Compound	Case	Theory	Remark	Result
free-standing (011) slab of nonpolar orthorhombic (Pbcn) Hf0.5Zr0.5O2 with 7 cation layers	indices in the a, b, c = 4.9, 5.7, 5.2 Å setting, Hf/Zr alternating plane by plane, adsorbate-free	LDA on r2SCAN+rVV10 geometries	not checked against measurements	specific surface energy (mean of both faces) 1.8 J/m2; energy difference E − Em (m: bulk monoclinic P21/c phase) 794.2 meV per cation; E(parent bulk) − E(monoclinic P21/c bulk) 194.4 meV per cation; magnitude of the vacuum potential step across the slab 0.24 eV
freestanding (100)-oriented ZrO2 thin film 4 cation layers thick, cut from the ferroelectric orthorhombic Pca2_1 phase	bulk P ∥ c, clean slab	LDA on r2SCAN+rVV10 geometries	not checked against measurements; it may have no barrier to the lower form; only metastable	specific surface energy (mean of both faces) 2.0 J/m2; energy difference E − Em (m: bulk monoclinic P21/c phase) 857.7 meV per cation; magnitude of the vacuum potential step across the slab 0.31 eV
vacuum-separated HfO2 (-111) slab containing 5 cation layers and constructed from the monoclinic structure (space group P21/c)	with 4 adsorbed H2O per face in a 44 Å² surface unit cell	one-shot HSE06 on r2SCAN+rVV10 orbitals and geometries	the same calculation in r2SCAN+rVV10 missed its lab check	specific surface energy (mean of both faces, relative to the crystal and free H2O at 0 K) -0.3 J/m2; E_ads per H2O on the clean slab (negative if exothermic) -0.974 eV